{"formula": "otherwise H-covered 2×1 surface of diamond(001)", "case": "reaction NH2* → NH* + H* (decomposition of an adsorbed fragment; the group's H moves to a surface C atom that is bonded to its site) at the two atoms of one dimer (C-NH2 and bare C), 1.01 nm² cell", "xc": "transition-state theory on r2SCAN+rVV10", "remark": "this method missed its lab check on barriers", "log10 of the rate constant in s⁻¹ from the start of the path at 700 °C": 5.7, "log10 of the rate constant in s⁻¹ from the start of the path at 900 °C": 6.9, "log10 of the rate constant in s⁻¹ from the start of the path at 1100 °C": 7.8}